Formula; Case; Method; Remark; Core-level W 4f7/2 binding energy (from the Fermi level, calibrated to one measured line) [eV]; Core-level W 4f7/2 binding-energy shift (relative to the substrate's own line) [eV]
pristine tungsten (110) substrate; "surface W atom (bonded to 10 W, and to 2 C of the adsorbate; level with the adsorbate-free surface's top heavy atom) beside the adsorbed product of the step W(CO)5* → W(CO)4* + CO* (earlier: W(CO)6 dissociates at its bond to CO), coverage 0.88 × 10¹⁴ cm⁻²"; PBEsol ΔSCF on r2SCAN+rVV10 geometries; "its lab check passed, but had no case like this; the product may have lower forms"; 31.08; -0.31